Calculated properties

## interstitial H atom near the interface of a GeO2 layer on Ge(111), 2.9 Å from interface 1 into the Ge, q = +1: bonded to 1 Ge, q = -1: bonded to 1 Ge
HISS results
remark: one site in one model; shallow levels aren't counted; its depth differs with its charge
equilibrium trap charge state with EF at Ev of Ge: 1 e
stable charge state at the Ge CBM: -1 e